Within HISS, WPt3 (P63/mmc) is found to have a volume of 15 A^3/atom.
trigonal Rh3Cd2Sb (P-3m1, #164) was studied in HSE12s+SOC, where its volume equals 16 A^3/atom.
In2Ga2AlN5 (I-4m2) was studied in DFT (PBEsol), where its volume equals 13 A^3/atom.
Pd5AuIn2 (I4/mmm) was studied in PET-OMAD-S (machine-learned potential), where its volume equals 16 A^3/atom.
Within DFT (r2SCAN), B1 magnesium selenide (-3% uniaxial strain along [111]) is found to have a volume of 20 A^3/atom.
cubic TiMo3CN3 (Pm-3m, #221) was studied in DFT (r2SCAN), where its volume equals 10 A^3/atom.
tetragonal HfGaS (P4/nmm, #129) was studied in rev-vdW-DF2, where its volume equals 17 A^3/atom.
Within PET-OMat-S (machine-learned potential), trigonal ZnCd2Te3 (P3m1, #156) is found to have a volume of 34 A^3/atom.